the short-circuited Ni/PbZr0.5Ti0.5O3/Ni heterostructure (tetragonal P4mm film, all layers (001)-oriented) (16 cation planes thick, ending in (Zr,Ti)O2 below and PbO above, ordered alloy, fcc Ni strained to fit the film, single domain, polarized toward the top interface, planes counted from the interface that the polarization points away from) was studied in r2SCAN+rVV10 (remark: not checked against measurements), where its mean cation Bader charge in cation plane 7 equals 2.46 e, its mean cation Bader charge in cation plane 8 equals 1.40 e, its mean cation Bader charge in cation plane 9 equals 2.46 e, its mean cation Bader charge in cation plane 10 equals 1.40 e, its mean cation Bader charge in cation plane 11 equals 2.46 e and its mean cation Bader charge in cation plane 12 equals 1.40 e. Within r2SCAN+rVV10, a wurtzite ZnO(0001) thin film sandwiched between RuAl(110) electrodes under short-circuit conditions (8 cation planes thick, CsCl-type RuAl strained to fit the film, abrupt single-domain model, planes counted from the interface that the polarization points away from) (remark: not checked against measurements; the electrode is strained by up to 6.2%; an electrode reconstructed) is found to have a mean cation Bader charge in cation plane 7 of 1.26 e and a mean cation Bader charge in cation plane 8 of 0.97 e. a shorted capacitor of wurtzite Al0.67Sc0.33N (0001) on Pt(111) and under W-ended WN(0001) (8 cation planes thick, ordered alloy with zigzag chains of the rarer cation, fcc Pt and NiAs-type WN strained to fit the film, abrupt single-domain model, polarized toward the top interface, planes counted from the interface that the polarization points away from) was studied in r2SCAN+rVV10 (remark: not checked against measurements), where its mean cation Bader charge in cation plane 7 equals 2.23 e and its mean cation Bader charge in cation plane 8 equals 2.10 e. the short-circuited Pt/BaTiO3/Pt heterostructure (tetragonal P4mm film, all layers (001)-oriented) (17 cation planes thick, ending in TiO2, fcc Pt strained to fit the film, abrupt single-domain model, with Hf in place of all the outermost cations at its top interface, polarized toward the top interface, planes counted from the interface that the polarization points away from) was studied in r2SCAN+rVV10 (remark: not checked against measurements), where its mean cation Bader charge in cation plane 7 equals 2.28 e, its mean cation Bader charge in cation plane 8 equals 1.56 e, its mean cation Bader charge in cation plane 9 equals 2.29 e, its mean cation Bader charge in cation plane 10 equals 1.56 e, its mean cation Bader charge in cation plane 11 equals 2.29 e and its mean cation Bader charge in cation plane 12 equals 1.56 e. a shorted capacitor of tetragonal (P4mm) PbZr0.5Ti0.5O3 (001) between Ir(001) electrodes (17 cation planes thick, ending in (Zr,Ti)O2, ordered alloy, fcc Ir strained to fit the film, abrupt single-domain model, planes counted from the interface that the polarization points away from) was studied in r2SCAN+rVV10 (remark: not checked against measurements), where its mean cation Bader charge in cation plane 7 equals 2.46 e, its mean cation Bader charge in cation plane 8 equals 1.40 e, its mean cation Bader charge in cation plane 9 equals 2.46 e, its mean cation Bader charge in cation plane 10 equals 1.40 e, its mean cation Bader charge in cation plane 11 equals 2.46 e and its mean cation Bader charge in cation plane 12 equals 1.40 e. Within r2SCAN+rVV10, a shorted capacitor of polar (Pca21) Hf0.5Zr0.5O2 (001) between RuAl(110) electrodes (8 cation planes thick, ordered alloy, CsCl-type RuAl strained to fit the film, abrupt single-domain model, polarization counted from cubic fluorite, with 1/2 H added for each outermost cation at its top interface, polarized toward the top interface, planes counted from the interface that the polarization points away from) (remark: not checked against measurements) is found to have a mean cation Bader charge in cation plane 7 of 2.67 e and a mean cation Bader charge in cation plane 8 of 2.41 e. Within r2SCAN+rVV10, a wurtzite GaN (0001) film sandwiched between short-circuited NbO2-terminated SrNbO3(001) electrodes (8 cation planes thick, cubic perovskite SrNbO3 strained to fit the film, single domain, planes counted from the interface that the polarization points away from) (remark: not checked against measurements; an interface reacted) is found to have a mean cation Bader charge in cation plane 7 of 1.48 e and a mean cation Bader charge in cation plane 8 of 1.12 e.